revTPSS predicts that germanium monoselenide (space group #216) (remark: doubtful: it includes the strain energy of another functional's geometry) has a total energy with respect to the NaCl-type structure of 335.5 meV/atom.
DFT-PBEsol gives rock-salt silver(I) chloride (space group #225) (starting from the P21/m structure) a total energy with respect to the NaCl-type structure of 0.02 meV/atom.
DFT (r2SCAN) predicts that WC-type niobium mononitride (remark: doubtful: it includes the strain energy of another functional's geometry) has a total energy with respect to the NaCl-type structure of -231.4 meV/atom.
DFT-PBEsol gives B2 cesium chloride a total energy with respect to the NaCl-type structure of 12.32 meV/atom.
WC gives vanadium mononitride (space group #129) (remark: doubtful: it includes the strain energy of another functional's geometry) a total energy with respect to the NaCl-type structure of -13.74 meV/atom.
PET-OMAD-S (machine-learned potential) predicts that tin monotelluride (space group #194) (starting from the wurtzite structure) has a total energy with respect to the NaCl-type structure of 167.8 meV/atom.
PW91 gives GeS (space group F-43m) (remark: doubtful: it includes the strain energy of another functional's geometry) a total energy with respect to the NaCl-type structure of 279.4 meV/atom.
r2SCAN+D3(BJ) gives LiF (space group F-43m) a total energy with respect to the NaCl-type structure of 71.21 meV/atom.
DFT-PBE gives sodium bromide (space group #216) a total energy with respect to the NaCl-type structure of 61.20 meV/atom.
DFT-PBEsol predicts that TlCl (space group F-43m) has a total energy with respect to the NaCl-type structure of 103.2 meV/atom.
DFT-PBE predicts that cinnabar-type cadmium telluride (space group #154) has a total energy with respect to the NaCl-type structure of -71.50 meV/atom.
LDA (VWN) predicts that YN (space group P63/mmc) (remark: doubtful: it includes the strain energy of another functional's geometry) has a total energy with respect to the NaCl-type structure of 139.5 meV/atom.
rSCAN predicts that NiAs-type magnesium selenide has a total energy with respect to the NaCl-type structure of 10.20 meV/atom.
revPBE predicts that hafnium mononitride (space group #187) (remark: doubtful: it includes the strain energy of another functional's geometry) has a total energy with respect to the NaCl-type structure of 376.3 meV/atom.
WC gives scandium arsenide (space group #194) (starting model isostructural with NiAs) (remark: doubtful: it includes the strain energy of another functional's geometry) a total energy with respect to the NaCl-type structure of 89.10 meV/atom.
DFT (r2SCAN) predicts that wurtzite aluminum antimonide (starting from the wurtzite structure) has a total energy with respect to the NaCl-type structure of -290.6 meV/atom.
PET-MAD-S 1.6 (machine-learned potential) gives rock-salt lead(II) selenide (input space group Pnma, No. 62) (remark: doubtful: it includes the strain energy of another functional's geometry) a total energy with respect to the NaCl-type structure of -0.11 meV/atom.
DFT-PBE gives lithium chloride (space group #221) a total energy with respect to the NaCl-type structure of 282.6 meV/atom.
DFT-PBEsol predicts that rubidium bromide (space group #194) has a total energy with respect to the NaCl-type structure of 50.15 meV/atom.
PET-OMAD-S (machine-learned potential) predicts that lanthanum arsenide (space group #216) has a total energy with respect to the NaCl-type structure of 510.4 meV/atom.
PBE+SOC gives CsCl-type cesium fluoride a total energy with respect to the NaCl-type structure of 123.3 meV/atom.
RPBE predicts that BaS (space group P63/mmc) (started as NiAs type) (remark: doubtful: it includes the strain energy of another functional's geometry) has a total energy with respect to the NaCl-type structure of 100.2 meV/atom.
DFT-PBEsol predicts that cesium bromide (space group #216) has a total energy with respect to the NaCl-type structure of 104.7 meV/atom.
DFT-PBEsol gives zinc-blende titanium monocarbide (remark: doubtful: it includes the strain energy of another functional's geometry) a total energy with respect to the NaCl-type structure of 779.6 meV/atom.